DFT-HSE06 run on cubic Zn2Ni6N (Fm-3m, No. 225) finished: energy of formation = -0.12 eV/atom
DFT-r2SCAN run on monoclinic PtHfSr2O6 (C2/m, No. 12), +3% isotropic strain within the (001) plane finished: lattice constant a = 10.12 Å, lattice constant b = 5.829 Å, lattice constant c = 5.663 Å, density = 8.013 g/cm³, mean distance to the nearest neighbour = 2.134 Å, shortest distance from Pt to its first shell of neighbours = 2.026 Å
DFT-r2SCAN run on Nb2C (P-3m1), -2.4% uniaxial strain along [0001] finished: volume = 13.9 Å³/atom
DFT-PBEsol run on monoclinic Bi2Sc6SbS3 (C2/m, No. 12), uniaxial [010] strain of -0.8% finished: volume = 20.8 Å³/atom
DFT-PBEsol run on hexagonal BiAlCaO (P63mc, No. 186) finished: volume = 22.2 Å³/atom
DFT-r2SCAN run on trigonal Mg2SiO4 (P-3m1, No. 164), uniaxial [1-100] strain of -1.2% finished: lowest optical phonon at the zone centre (negative if imaginary) = 152.6 cm⁻¹, mean electronic relative permittivity = 2.713, long-wavelength refractive index (mean over directions) = 1.647; vs lab value: unstrained Mg2SiO4 (forsterite): refractive index = 1.67 (at 589 nm, single value for birefringent crystal)
DFT-r2SCAN run on cubic InPd (Pm-3m, No. 221), +1% isotropic strain within the (111) plane finished: lowest optical phonon at the zone centre (negative if imaginary) = 129.5 cm⁻¹
LAK run on monoclinic ordered AuInTe0.5Se1.5 (C2, No. 5) (remark: doubtful: it includes the strain energy of another functional's geometry) finished: energy of formation = -0.44 eV/atom
DFT-PBEsol run on monoclinic RbAsCl4 (C2, No. 5) finished: volume = 31.9 Å³/atom
rSCAN run on cubic AuCs2Cl (Fm-3m, No. 225) finished: volume = 37.6 Å³/atom
DFT (LDA) run on 1T-MnSe2, +2.25% isotropic strain within the (0001) plane finished: density of states within about 0.2 eV of the Fermi level = 0.700 states/eV per atom, mean Fermi velocity = 2.293 10⁵ m/s, spin polarisation near the Fermi level = -45.06 %, largest spin moment on one atom = 2.894 μB; vs lab value: unstrained MnSe2 (cubic, Pa-3): ordered moment = 5 μB (for Mn, 4.2 K)
DFT-PBEsol run on cubic RhVSb (F-43m, No. 216), under 2.5 GPa (remark: without LO-TO splitting) finished: top optical phonon = 233 cm-1